First-principles data

Calculations on the aqueous conversion of [BiCl2(H2O)6]⁺ (dodecahedral, singlet) to [BiCl2(H2O)4]⁺ (pentagonal pyramidal, singlet) (liquid water as the balancing species) with LC-ωPBE-D3(BJ)/SMD//B3LYP-D4 with no outer waters (remark: not checked against measurements) yield a standard Gibbs energy change at 25 °C of -12.1 kJ/mol.
With PBE0-D3(BJ)/SMD//B3LYP-D4 with no outer waters, we obtain for the aqueous conversion of [Ta(NO2)(OH)4(H2O)] (distorted octahedral, singlet, ligand bound by 1 O) to [Ta(NO2)(OH)4] (octahedral, singlet, ligand bound by 2 O) (balanced by liquid water; ligand, in any protonation state: nitrite) (remark: not checked against measurements) a standard Gibbs energy change at 25 °C of 9.6 kJ/mol.